Q: What does DFT (r2SCAN) give for LaLuS3 in Cmcm?
A: The harmonic mean of the directional hole effective masses is 0.569 m₀.